{"compound": "oxygen-vacancy–fluorine complex near the interface of an amorphous Al2O3 film on amorphous SiO2", "system": "1.7 Å into the amorphous SiO2 from interface 1", "method": "HISS", "remark": "one site in one model; shallow levels aren't counted; includes a wider rearrangement of the stack", "stable charge with the Fermi level at the VBM of amorphous Al2O3 [e]": 1, "stable charge with the Fermi level at the CBM of amorphous Al2O3 [e]": -1}
{"compound": "wurtzite gallium nitride", "space_group": "#186", "system": "defect pair of substitutional Sc on the Ga site and a vacant Ga site, charge 0, spin 3/2, about Cs symmetry, nucleus: Sc with 4 N at 1.99 to 2.11 Å, part of the defect, 4.63 Å from the atom with the most spin", "method": "PBEsol on HSE06 geometries", "net spin on the atom (in its Voronoi cell) [electrons]": 0.009}
{"compound": "ruthenium dioxide", "space_group": "#136", "system": "P diffusing interstitially, in the fastest direction, within the (001) plane, under 1 bar each of PH3 and H2, as if the solution stayed dilute and no compound formed", "method": "RPBE + harmonic transition-state theory on rescaled r²SCAN geometries and vibrations", "remark": "not checked against measurements; run without spin, though r2SCAN would give the crystal moments; one saddle of the network is mostly a move of host atoms, with an assumed prefactor; a lower path may have been missed", "log10 of the permeability in atoms/(m s) (100 °C)": -5.3}
{"compound": "H-decorated V_N near the interface between Si3N4 and the polar Al0.25Ga0.75N surfaces", "system": "1.2 Å into the amorphous Si3N4 from interface 1, the metal face, (0001), of Al0.25Ga0.75N against Si3N4", "method": "HISS", "remark": "one site in one model; shallow levels aren't counted; the passivant doesn't stay bonded at the defect; its depth differs with its charge", "stable charge with the Fermi level at the VBM of Al0.25Ga0.75N [e]": 4, "stable charge with the Fermi level at the CBM of Al0.25Ga0.75N [e]": 0.00}
{"compound": "first transition state (TS1) along the pathway by which HF breaks the In–As bond of In(OH)2(H2O)-AsH2 (a cluster representing InAs) in water", "system": "no further explicit waters, etchant at 1 mol/L, a path on which the metal first binds the new group; at this point: 2 H transfers", "method": "B3LYP-D4/C-PCM", "In-As distance (bond to the leaving group) [Å]": 2.584, "magnitude of the imaginary frequency [cm-1]": 572}
{"compound": "the reaction Ta(HCl)NCl4* → TaNCl4* + HCl* on N-terminated ε-TaN(10-11)", "method": "harmonic transition-state theory on optB88-vdW//rev-vdW-DF2", "remark": "the same calculation in rev-vdW-DF2 missed its lab check on barriers; no saddle, as the path falls straight to the products; a reactant or product has no intact minimum; further bonds break past the saddle", "log10 of the forward rate constant in s⁻¹ (200 °C)": 11.2, "log10 of the forward rate constant in s⁻¹ (300 °C)": 11.5, "log10 of the forward rate constant in s⁻¹ (400 °C)": 11.8}
{"compound": "a-Ga-Zn-O (cation ratio Ga:Zn = 2:1)", "system": "Ga atom (bonded to 5 O; 3.58 Å from the defect) at interstitial H (charge -1; as H on metal; nearest metals Ga at 1.5 Å, Ga at 3.3 Å, Zn at 3.3 Å, Ga at 3.3 Å and Ga at 3.4 Å)", "method": "r²SCAN", "remark": "such values missed their lab check; a learned potential made the glass; usually not the lowest form at this charge; includes a lasting rearrangement of the glass", "quadrupole coupling C_Q of ⁷¹Ga [MHz]": 14.1, "field-gradient asymmetry η": 0.87}
{"compound": "rock salt Al0.67Sc0.33N with Ca on 8.33% of the cation sites and Hf on 8.33% of the cation sites", "system": "stress-free, one quasi-random Al24Sc16Hf4Ca4N48 cell", "method": "LDA", "remark": "not checked against measurements", "lattice constant a [Å]": 4.292}
{"compound": "B3-type Zn0.67Mg0.33O with Sr at 16.7% cation-site occupancy", "system": "stress-free, one quasi-random Zn24Mg16Sr8O48 cell", "method": "HSE06 on r²SCAN+rVV10 geometries", "remark": "not checked against measurements", "energy relative to the wurtzite phase [meV per formula unit]": 36.1}
{"compound": "Ir(111)/Pca2_1-Hf0.5Zr0.5O2(111)/Ir(111) junction in short circuit", "system": "6 cation planes thick, ordered alloy, fcc Ir strained to fit the film, abrupt single-domain model, polarization counted from cubic fluorite, with 1/2 O removed for each outermost cation at its top interface, at the top electrode", "method": "PBEsol with a finer k-mesh on r²SCAN+rVV10 geometries", "remark": "the same calculation in r2SCAN+rVV10 missed its lab check; includes any change in the interface's bonding", "change in the electron barrier on polarization switching (pointing away from the electrode minus toward it) [eV]": 0.00}
{"compound": "p(2×2) asymmetric-dimer reconstruction of clean Ge(100)", "system": "N atom (bonded to 2 C and Hf, and to Ge of the surface; one of 2 alike) of intact adsorbed Hf(NMe2)4, coverage 0.78 per nm²", "method": "HSE06 ΔSCF on r²SCAN+rVV10 geometries", "remark": "its lab check passed, but had no case like this", "core-level N 1s binding energy (from the vacuum level of the adsorbate-free surface, calibrated to one measured line) [eV]": 403.76}
{"compound": "a bilayer of GaSe-type Ga2SeTe (Se-Ga-Ga-Te from the bottom) in AbbA BaaB stacking", "system": "sites lettered from the bottom, anions in capitals", "method": "rev-vdW-DF2 with spin-orbit coupling", "remark": "not checked against measurements", "valence band maximum relative to the vacuum above (at Γ) [eV]": -4.677, "share of the valence band maximum on layer 1 from the bottom [%]": 100, "share of the valence band maximum on layer 2 from the bottom [%]": 0.00, "conduction band minimum relative to the vacuum above (at Γ) [eV]": -4.142, "share of the conduction band minimum on layer 1 from the bottom [%]": 24, "share of the conduction band minimum on layer 2 from the bottom [%]": 76}